1. Sr impurity replacing Hf at the 180° DW on (010) in the polar o-phase (Pca2_1) of Hf0.5Zr0.5O2, tetragonal distortion pattern retained, polar layers in registry, alternating (001) cation planes, q = -2, defect at fractional coordinates (0, 0, 0) of the nonpolar parent, 53 Å² of wall per defect: PBEsol on r2SCAN+rVV10 geometries (remark: not checked against measurements; uncorrected for its images' field, which can attract the wall) size of its energy difference between the two domains 0.000 eV
2. Zr impurity replacing Hf at the 180° DW on (100) in the polar o-phase (Pca2_1) of HfO2, defect at (0, 0, 0) of the nonpolar prototype cell, charge state 0, one per 51 Å² of a wall that preserves the tetragonal pattern and polar-layer registry: LDA on r2SCAN+rVV10 geometries (remark: not checked against measurements) size of its energy difference between the two domains 0.000 eV
3. La in place of Hf paired with a vacancy of O at the 180° domain wall on (100) in polar orthorhombic (Pca21) HfO2, with the tetragonal pattern kept and the polar layers in register, charge +1, defect at (0, 0, 0) and (0.25, -0.25, 0.25) of the non-polar parent's cell, 3-fold O site, one defect per 51 Å² of wall: PBEsol on r2SCAN+rVV10 geometries (remark: not checked against measurements; the defect changes its form as the wall passes; the defect's form is only metastable; uncorrected for its images' field, which can attract the wall) size of its energy difference between the two domains 0.464 eV
4. La in place of Zr paired with a vacancy of O at the 180° domain wall on (100) in polar orthorhombic (Pca21) ZrO2, with the tetragonal pattern reversed and the polar layers in register, charge +1, defect at (0, 0, 0) and (0.25, -0.25, 0.25) of the non-polar parent's cell, 3-fold O site, one defect per 51 Å² of wall: PBEsol on r2SCAN+rVV10 geometries (remark: not checked against measurements; uncorrected for its images' field, which can attract the wall) size of its energy difference between the two domains 0.003 eV
5. Y substituting for Hf paired with an O vacancy at the 180° domain wall on (010) in polar orthorhombic (Pca2₁) HfO2, tetragonal distortion in phase across the boundary, polar layers not offset, net charge +1, pair at nonpolar parent coordinates (0, 0, 0) and (-0.25, -0.25, -0.25), O site of coordination number 3, 53 Å² of boundary per pair: PBEsol on r2SCAN+rVV10 geometries (remark: not checked against measurements; uncorrected for its images' field, which can attract the wall; the defect changes its form as the wall passes) size of its energy difference between the two domains 0.072 eV
6. Y substituting for Zr paired with an O vacancy at the 180° domain wall on (010) in polar orthorhombic (Pca2₁) ZrO2, X2^- mode changes sign across the DW, polar layers unshifted (locally Pbca), q = +1, pair at (0, 0, 0) and (-0.25, -0.25, 0.25) in the nonpolar reference cell, O_3c site, 1 pair/54 Å² of DW: r2SCAN on r2SCAN+rVV10 geometries (remark: not checked against measurements; uncorrected for its images' field, which can attract the wall; the defect changes its form as the wall passes) size of its energy difference between the two domains 0.000 eV
7. Al in place of Hf paired with a vacancy of O at the 180° domain wall on (010) in polar orthorhombic (Pca21) Hf0.5Zr0.5O2, with the tetragonal pattern kept and the polar layers in register, cations ordered in planes that alternate along c, charge +1, defect at (0, 0, 0) and (0.25, -0.25, -0.25) of the non-polar parent's cell, 3-fold O site, one defect per 53 Å² of wall: PBEsol on r2SCAN+rVV10 geometries (remark: not checked against measurements; uncorrected for its images' field, which can attract the wall) size of its energy difference between the two domains 0.072 eV
8. Gd substituting for Hf paired with an O vacancy at the 180° domain wall on (010) in polar orthorhombic (Pca2₁) HfO2, X2^- mode changes sign across the DW, polar layers unshifted (locally Pbca), q = +1, pair at (0, 0, 0) and (0.25, -0.25, -0.25) in the nonpolar reference cell, O_3c site, 1 pair/53 Å² of DW: r2SCAN+rVV10 (remark: not checked against measurements; the defect partly reverses its neighbours; the defect changes its form as the wall passes; the defect's form is only metastable; uncorrected for its images' field, which can attract the wall) size of its energy difference between the two domains 0.242 eV
9. Ta in place of Hf paired with N in place of O at the 180° domain wall on (010) in polar orthorhombic (Pca21) Hf0.5Zr0.5O2, with the tetragonal pattern kept and the polar layers in register, cations ordered in planes that alternate along c, charge 0, defect at (0, 0, 0) and (0.25, -0.25, 0.25) of the non-polar parent's cell, 3-fold O site, one defect per 53 Å² of wall: r2SCAN on r2SCAN+rVV10 geometries (remark: not checked against measurements) size of its energy difference between the two domains 0.398 eV
10. vacancy of O at the head-to-tail 90° domain wall on (011) in polar orthorhombic (Pca21) HfO2, a twin that exchanges b and c, by the operation (a,c,b), charge +2, defect at (0.25, 0.75, 0.75) of the non-polar parent's cell, 3-fold O site, one defect per 74 Å² of wall: PBEsol on r2SCAN+rVV10 geometries (remark: not checked against measurements; the periodic cell distorts the wall's potential step; uncorrected for its images' field, which can attract the wall) size of its energy difference between the two domains 0.000 eV